Formula & Space group & Case & Functional & CBM effective mass [m0] \\
\hline
alpha-quartz BeF$_2$ & P3$_1$21 & shear strain of +0.75% between the [11-20] and [0001] directions & PBE & 0.67 \\